We ran r²SCAN on r²SCAN+rVV10 geometries on an F atom (in F5Mo; bonded to Mo, and to Al of the surface; one of 3 alike) of the adsorbed product of the step MoF6 → MoF5* + F* on bare (0001) surface of α-Al2O3 (adsorbed at a surface density of 0.73 × 10¹⁴ per cm²) (remark: the product may have lower forms) and found that its Bader charge of F (ground state) is -0.77 e and its range of the initial-state F 1s shifts over the like atoms (highest less lowest) is 0.47 eV.

When a surface F atom (bonded to Ti; level with the surface's top heavy atom; one of 6 alike) of fluorinated anatase TiO2(001), with 4.7 terminal F per nm² is calculated with r²SCAN on r²SCAN+rVV10 geometries (remark: the real surface's full reconstruction is left out), the Bader charge of F (ground state) is -0.58 e and the Bader charge of F (with the core hole, counting its charge) is 0.06 e.

We ran r²SCAN on r²SCAN+rVV10 geometries on a surface F atom (bonded to Ga; level with the surface's top heavy atom; one of 4 alike) of fluorinated β-Ga2O3(010), with 2.9 terminal F and 8.7 bridging F per nm² (remark: the surface is metastable, as it has a lower form) and found that its Bader charge of F (ground state) is -0.71 e and its Bader charge of F (with the core hole, counting its charge) is 0.04 e.

When a missing O atom paired with a F atom occupying an O lattice site (v(O)–F(O)) in wurtzite ZnO (charge +1, atom: F with 4 Zn at 2.14 to 2.32 Å, part of the defect) is calculated with r²SCAN, the Bader charge of F (ground state) is -0.80 e.

We ran r²SCAN on r²SCAN+rVV10 geometries on an F atom (bonded to Ti of the surface) of reacted hexafluoroacetylacetone (enol) (split into C5H2F5O2 (on Ti) and F (on Ti)) on bare TiN(100) (coverage 0.86 per nm²) (remark: other products may be lower) and found that its Bader charge of F (ground state) is -0.70 e, its Bader charge of F (with the core hole, counting its charge) is -0.01 e and its adsorbate's gain of Bader electrons with the core hole (which overstates the charge transfer) is 0.38.

We ran r²SCAN on r²SCAN+rVV10 geometries on an F atom (bonded to Mo; one of 2 alike) of intact adsorbed MoF6 on clean Mo(110) surface (adsorbed at a surface density of 0.89 × 10¹⁴ per cm²) (remark: at best metastable, as a reacted form is lower; a charge-transfer final state, so the main line may lie higher) and found that its Bader charge of F (with the core hole, counting its charge) is 0.02 e and its adsorbate's gain of Bader electrons with the core hole (which overstates the charge transfer) is 0.79.

We ran r²SCAN on a F interstitial paired with a F interstitial (F(i)–F(i)) in 4H-SiC (4H polytype, charge 0, atom: F with 3 Si at 1.84 to 2.06 Å, 1 F at 2.13 Å and 5 C at 2.31 to 2.34 Å, part of the defect) and found that its Bader charge of F (ground state) is -0.94 e.

We ran r²SCAN on r²SCAN+rVV10 geometries on an F atom (bonded to Si; F-Si 1.62 Å) of intact adsorbed SiF4 on amorphous Si3N4 surface with 4.3 NH2 and 4.3 NH groups per nm² (adsorbed at a surface density of 0.86 × 10¹⁴ per cm²) (remark: one small patch, and a learned potential made the glass; the surface is metastable, as it has a lower form; at best metastable, as a reacted form is lower) and found that its Bader charge of F (ground state) is -0.84 e, its Bader charge of F (with the core hole, counting its charge) is 0.00 e and its adsorbate's gain of Bader electrons with the core hole (which overstates the charge transfer) is 0.08.

When an F atom (in F3S; bonded to S; one of 3 alike) of reacted SF6 (split into F3S (on Ni) and 3 × F (on Al)) on bare NiAl (110) substrate (adsorbed at a surface density of 1.08 × 10¹⁴ per cm²) is calculated with r²SCAN on r²SCAN+rVV10 geometries (remark: other products may be lower), the Bader charge of F (ground state) is -0.66 e, the Bader charge of F (with the core hole, counting its charge) is 0.00 e, the adsorbate's gain of Bader electrons with the core hole (which overstates the charge transfer) is 0.86 and the range of the initial-state F 1s shifts over the like atoms (highest less lowest) is 0.20 eV.

When a surface F atom (bonded to 3 Zr; 1.5 Å below the surface's top heavy atom; one of 3 alike) of fluorinated (-111) face of monoclinic-phase ZrO2 carrying 18.0 fluorine atoms per square nanometer is calculated with r²SCAN on r²SCAN+rVV10 geometries (remark: the surface is metastable, as it has a lower form), the Bader charge of F (ground state) is -0.75 e and the Bader charge of F (with the core hole, counting its charge) is -0.03 e.

We ran r²SCAN on interstitial F in Ti2N [P42/mnm] (most stable site, F next to 6 Ti and 2 N) and found that its Bader charge of F is -0.87 e and its Bader volume of F is 9.0 Å³.

We ran r²SCAN on r²SCAN+rVV10 geometries on an F atom (bonded to Mo; F-Mo 1.86 Å) of intact adsorbed MoF6 on clean Ir(111) surface (adsorbed at a surface density of 0.98 × 10¹⁴ per cm²) (remark: partly dissociated, with a bond stretched by over 18%) and found that its Bader charge of F (ground state) is -0.54 e.

We ran r²SCAN on r²SCAN+rVV10 geometries on an F atom (bonded to Si of the surface) of reacted XeF2 (split into Xe (with no bond to the surface), F (on Si) and CH3F (with CH3 from the slab, with no bond to the surface)) on α-cristobalite SiO2(101) with 2.4 OSiMe3 and 2.4 OH per nm² (coverage 0.61 per nm²) (remark: one of several forms of this termination; other products may be lower) and found that its Bader charge of F (ground state) is -0.86 e, its Bader charge of F (with the core hole, counting its charge) is -0.03 e and its adsorbate's gain of Bader electrons with the core hole (which overstates the charge transfer) is 0.15.

When an F atom (bonded to Ta, and to Al of the surface) of intact adsorbed TaF5 on bare RuAl (110) substrate (adsorbed at a surface density of 1.00 × 10¹⁴ per cm²) is calculated with r²SCAN on r²SCAN+rVV10 geometries, the Bader charge of F (ground state) is -0.85 e, the Bader charge of F (with the core hole, counting its charge) is -0.10 e and the adsorbate's gain of Bader electrons with the core hole (which overstates the charge transfer) is 0.44.

When interstitial F in Pd2Si [P-62m] (most stable site, F next to 1 Si) is calculated with r²SCAN, the Bader charge of F is -0.90 e and the Bader volume of F is 10.0 Å³.

We ran r²SCAN on r²SCAN+rVV10 geometries on an F atom (no bond to the surface; accepting an H bond from O) of reacted NF3 (split into FNO (with O from the slab, with no bond to the surface), F (on Ga and Zn) and F (on Ga)) on am-InGaZnO4 with a surface OH concentration of 6.9 per nm² (adsorbed at a surface density of 0.86 × 10¹⁴ per cm²) (remark: one small patch, and a learned potential made the glass; the surface is metastable, as it has a lower form; other products may be lower; less sure, as electrons probably drifted into a level that the hole pulls down) and found that its Bader charge of F (with the core hole, counting its charge) is 0.06 e and its adsorbate's gain of Bader electrons with the core hole (which overstates the charge transfer) is 0.36.

We ran r²SCAN on r²SCAN+rVV10 geometries on an F atom (bonded to B, and to Ti of the surface; one of 2 alike) of intact adsorbed BF3 on clean C54-TiSi2(001) (adsorbed at a surface density of 0.64 × 10¹⁴ per cm²) (remark: the thin slab distorts; the surface is metastable, as it has a lower form) and found that its Bader charge of F (ground state) is -0.84 e, its Bader charge of F (with the core hole, counting its charge) is -0.07 e and its adsorbate's gain of Bader electrons with the core hole (which overstates the charge transfer) is 0.47.

When an F atom (bonded to B; one of 3 alike) of gaseous boron trifluoride (BF3) (isolated, in vacuum) is calculated with r²SCAN on r²SCAN+rVV10 geometries, the Bader charge of F (ground state) is -0.82 e and the Bader charge of F (with the core hole, counting its charge) is 0.03 e.

We ran r²SCAN on r²SCAN+rVV10 geometries on an F atom (bonded to Al of the surface; accepting 2 H bonds from N) of reacted HF (split into F (on Al) and H (on N)) on AlN(0001), with NH2 on three in four of the top Al atoms and NH3 on the rest (coverage 1.00 per nm²) (remark: the slab has an unscreened polarization field; other products may be lower) and found that its Bader charge of F (ground state) is -0.88 e, its Bader charge of F (with the core hole, counting its charge) is -0.04 e and its adsorbate's gain of Bader electrons with the core hole (which overstates the charge transfer) is 0.16.

We ran r²SCAN on r²SCAN+rVV10 geometries on an F atom (in CHF2; bonded to C; one of 2 alike) of reacted CF2 (turned into CHF2 (with H from the slab, on Si)) on H–Si(110) (one Si–H bond per top-layer atom) (adsorbed at a surface density of 0.80 × 10¹⁴ per cm²) (remark: other products may be lower) and found that its Bader charge of F (ground state) is -0.67 e, its Bader charge of F (with the core hole, counting its charge) is 0.05 e and its adsorbate's gain of Bader electrons with the core hole (which overstates the charge transfer) is 0.25.

When an F atom (bonded to C; F-C 1.35 Å; one of 3 alike) of intact adsorbed hexafluoroacetylacetone (enol) on clean Ru(0001) surface (adsorbed at a surface density of 0.99 × 10¹⁴ per cm²) is calculated with r²SCAN on r²SCAN+rVV10 geometries, the Bader charge of F (ground state) is -0.68 e, the Bader charge of F (with the core hole, counting its charge) is 0.04 e, the adsorbate's gain of Bader electrons with the core hole (which overstates the charge transfer) is 0.50 and the range of the initial-state F 1s shifts over the like atoms (highest less lowest) is 0.21 eV.

When a P atom occupying a N lattice site paired with a F atom occupying a N lattice site (P(N)–F(N)) in wurtzite GaN [P6_3mc, No. 186] (charge +2, atom: F with 4 Ga at 2.17 to 2.24 Å, part of the defect) is calculated with r²SCAN, the Bader charge of F (ground state) is -0.83 e.

We ran r²SCAN on F hopping between interstitial positions in TaN [P-62m, No. 189] (fluorine substitutes for and ejects a lattice nitrogen atom during migration, bottleneck saddle for 3D percolation, 4 Ta and 4 N around F, host N pushed off the lattice sites) and found that its Bader charge of F is -0.84 e and its Bader volume of F is 7.9 Å³.

When an F atom (bonded to Hf of the surface; F-surface Hf 2.03 Å) of reacted NF3 (split into NO (with O from the slab, with no bond to the surface) and 3 × F (on Hf)) on clean (-111) face of HfO2 in the monoclinic phase (adsorbed at a surface density of 0.76 × 10¹⁴ per cm²) is calculated with r²SCAN on r²SCAN+rVV10 geometries (remark: other products may be lower), the Bader charge of F (ground state) is -0.66 e, the Bader charge of F (with the core hole, counting its charge) is 0.01 e and the adsorbate's gain of Bader electrons with the core hole (which overstates the charge transfer) is 0.36.

We ran r²SCAN on r²SCAN+rVV10 geometries on an F atom (in F5Mo; bonded to Mo) of the adsorbed product of the step MoF6 → MoF5* + F* on clean W(110) surface (adsorbed at a surface density of 0.88 × 10¹⁴ per cm²) (remark: the product may have lower forms) and found that its Bader charge of F (ground state) is -0.62 e, its Bader charge of F (with the core hole, counting its charge) is 0.02 e and its adsorbate's gain of Bader electrons with the core hole (which overstates the charge transfer) is 0.86.

When an added F atom (bonded to 4 Ti at 2.23 to 2.31 Å; in the electrode's outer plane) at F on N's site (in the electrode's outer plane) in a stack of amorphous HfO2 between TiN(001) electrodes with 5.2 more O per nm² is calculated with r²SCAN (remark: one small model of the interface; the stack has a lower, rebuilt form; includes a wider rearrangement of the stack; atoms move off their sites), the Bader charge of F (ground state) is -0.84 e.

We ran r²SCAN on a F interstitial (F(i)) in Ni3Al [Pm-3m, No. 221] (lowest-energy site, F coordinated by 1 Al and 3 Ni) (remark: run without spin, though r2SCAN would give the crystal moments) and found that its Bader charge of F is -0.83 e and its Bader volume of F is 7.8 Å³.

We ran r²SCAN on r²SCAN+rVV10 geometries on an F atom (in C4F6, which has no bond to the surface; bonded to C; F-C 1.34 Å; one of 4 alike) of reacted octafluorocyclobutane (split into C4F6 (with no bond to the surface) and 2 × F (on Si)) on clean (010)-oriented NiSi surface (Pnma convention, b shorter than a and c) (adsorbed at a surface density of 0.89 × 10¹⁴ per cm²) (remark: the thin slab distorts; the surface is metastable, as it has a lower form; other products may be lower; a charge-transfer final state, so the main line may lie higher) and found that its Bader charge of F (with the core hole, counting its charge) is 0.03 e and its adsorbate's gain of Bader electrons with the core hole (which overstates the charge transfer) is 0.51.

We ran r²SCAN on r²SCAN+rVV10 geometries on an F atom (bonded to Ge of the surface; one of 3 alike) of reacted ClF3 (split into Cl (on Ge) and 3 × F (on Ge)) on adsorbate-free Ge(100) with buckled Ge-Ge dimers in a p(2×2) arrangement (adsorbed at a surface density of 0.78 × 10¹⁴ per cm²) (remark: other products may be lower) and found that its Bader charge of F (ground state) is -0.70 e, its Bader charge of F (with the core hole, counting its charge) is 0.01 e, its adsorbate's gain of Bader electrons with the core hole (which overstates the charge transfer) is 0.24 and its range of the initial-state F 1s shifts over the like atoms (highest less lowest) is 0.07 eV.

When an F atom (bonded to C; F-C 1.38 Å; one of 2 alike) of intact adsorbed hexafluorobutadiene on clean Rh(111) surface (adsorbed at a surface density of 1.01 × 10¹⁴ per cm²) is calculated with r²SCAN on r²SCAN+rVV10 geometries, the Bader charge of F (ground state) is -0.64 e, the Bader charge of F (with the core hole, counting its charge) is 0.03 e and the adsorbate's gain of Bader electrons with the core hole (which overstates the charge transfer) is 0.79.

We ran r²SCAN on F trapped at a vacancy of Ta in TaSi2 [P6_222, No. 180] (F adjacent to 2 Si) and found that its Bader charge of F is -0.94 e and its Bader volume of F is 10.1 Å³.

When interstitial F in TiAl3 [I4/mmm] (most stable site, F next to 2 Al and 1 Ti) is calculated with r²SCAN, the Bader charge of F is -1.04 e and the Bader volume of F is 9.8 Å³.